Simulation summary

## reaction cyclo[CH(SiH)CHCHCHCH]* → (Cp)* + SiH* on Si-terminated ZrSi2(021) (axes c < a < b)
harmonic transition-state theory on RPBE//rev-vdW-DF2 results
log10 of the forward rate coefficient in s⁻¹ at 200 °C: 11.7
log10 of the forward rate coefficient in s⁻¹ at 300 °C: 12.1
log10 of the forward rate coefficient in s⁻¹ at 400 °C: 12.5
log₁₀(k_−1/s⁻¹), reverse step, per site with θ = 1 for each reacting adsorbate, T = 300 °C: 6.6